crystal	system	theory	shortest O–Ru bond length between adsorbate and surface [Å]	longest C–C bond in the adsorbed species [Å]	adsorbate C–O bond length [Å]
CH3CH(CH3)OH adsorbed on Ru(0001) precovered with 1.9 (MeCp) per nm²	1.59 nm² cell	rev-vdW-DF2	2.38	1.52	1.46